Simulation summary

According to WC, rock-salt CaS (space group Fm-3m) (+1% uniaxial strain along [001]) has a direction-averaged hole mass mh (harmonic mean) of 0.475 m_0. At the DFT (PBEsol) level, tetragonal Al₂PtIr (space group P4/mmm) shows an electronic density of states near the Fermi level (within about 0.2 eV) of 0.231 states/eV per atom, a mean Fermi velocity ⟨vF⟩ of 8.888 10⁵ m/s, a G_VRH of 92.04 GPa, a Young's modulus E in the Hill approximation of 242.6 GPa, an elastic constant C11 of 393.0 GPa and an elastic constant C12 of 108.9 GPa. At the DFT (PBE) level, cubic Na₄Br₃F (space group Pm3̄m) (remark: doubtful) shows a direction-averaged hole mass mh (harmonic mean) of 1.880 m_0. According to HSE06@PBE, cubic NaK₃F₄ (space group Pm3̄m) has a calculated bandgap of 7.99 eV. In experiments on unstrained CaSe (NaCl structure, Fm-3m), the band gap is 3.85 eV (2 K, indirect, X-Gamma). At the DFT (PBE) level, rock-salt CaSe (space group Fm-3m) (-2% biaxial strain in the (001) plane) shows a calculated bandgap of 1.87 eV. According to PW91, Ti2AlN (space group P63/mmc) (remark: doubtful: it includes the strain energy of another functional's geometry) has a formation energy from the elements of -1.18 eV per atom. According to DFT (r2SCAN), rhombohedral KO₃Br (space group R3m) ((0001) in-plane biaxial strain of +3.6%) has a strain-induced change in total energy of 5.185 meV per atom and a mean in-plane normal stress in the tension-positive convention of 1.410 GPa. At the DFT (PBE) level, cubic SnAgNi₂ (space group Fm3̄m) (remark: doubtful: it includes the strain energy of another functional's geometry) shows a formation energy from the elements of -0.02 eV per atom.